According to r²SCAN, TiFe14Ga [Cmmm, No. 65] has a mean Bader basin volume (Ti) of 9.5 Å³, a mean Bader basin volume (Fe) of 12.1 Å³ and a mean Bader basin volume (Ga) of 13.6 Å³.
According to r²SCAN, Y2IrAu [Fm-3m] has a states at the Fermi level per eV per atom of its element (Y 4d) of 0.52, a states at the Fermi level per eV per atom of its element (Ir 5d) of 0.34 and a states at the Fermi level per eV per atom of its element (Au 5d) of 0.10.
According to r²SCAN, NaLiCu2Cl4 [I-42m, No. 121] has a mean Bader charge (Na) of 0.88 e, a mean Bader charge (Li) of 0.90 e, a mean Bader charge (Cu) of 0.64 e and a mean Bader charge (Cl) of -0.76 e.
At the r2SCAN+SOC level, PbTaNbO6 [P-31c, No. 163] shows a valence spin splitting of 0.00 meV, a valence spin splitting coefficient α of 0.00 eV Å, a conduction spin splitting of 0.00 meV and a conduction spin splitting coefficient α of 0.00 eV Å.